Computed values

Al2CNOSc (R-3m), Cl-on-O substitution, 1 in every 8 substituted | r²SCAN (remark: doubtful) | calculated widest gap near the Fermi level 0.360 eV
Ba4P2Pd (I-42d), Ir-on-Pd substitution, 1 in every 4 substituted | r²SCAN | calculated widest gap near the Fermi level 0.765 eV | calculated gap between filled and empty levels 0.000 eV
Ca4IrO6 (R-3c), F-on-O substitution, 1 in every 24 substituted | LDA | calculated widest gap near the Fermi level 1.803 eV | calculated gap between filled and empty levels 0.000 eV
BiInMg (F-43m), neutral In on the Mg site, 24 atoms/cell | TASK | calculated widest gap near the Fermi level 0.275 eV | calculated gap between filled and empty levels 0.000 eV
Y3In3Ga2N8 (Pm) | r2SCAN+D3(BJ) | calculated widest gap near the Fermi level 1.102 eV | calculated gap between filled and empty levels 1.102 eV
C2HgIKN2 (Cmcm) | HSE | calculated widest gap near the Fermi level 3.617 eV | calculated gap between filled and empty levels 3.617 eV
Na2O3S (P-3), neutral Na on the S site, 36 atoms/cell | r2SCAN+rVV10 | calculated widest gap near the Fermi level 3.288 eV | calculated gap between filled and empty levels 1.436 eV
AcOPZn (R-3m) | HSE | calculated widest gap near the Fermi level 1.835 eV | calculated gap between filled and empty levels 1.835 eV
BaO3Ti (C222_1), As-on-O substitution (site 5 of 5), 1 in every 18 substituted | HSE | calculated widest gap near the Fermi level 0.636 eV | calculated gap between filled and empty levels 0.000 eV; vs experiment: undoped BaO3Ti (perovskite, P4mm): band gap 3.3 eV (approximate)
BrCuI3In (P1), Al-on-In substitution, 1 in every 5 substituted | HSE | calculated widest gap near the Fermi level 2.707 eV | calculated gap between filled and empty levels 2.707 eV
BaTe (Pm-3m), Br substituting for Te, 1 in 16 | HSE | calculated widest gap near the Fermi level 1.464 eV | calculated gap between filled and empty levels 0.000 eV
Cd4Mg2S3Se3 (P3m1), I-on-Se substitution (next to 4 Cd), 1 in every 12 substituted | r2SCAN+D3(BJ)-ATM | calculated widest gap near the Fermi level 1.407 eV | calculated gap between filled and empty levels 0.000 eV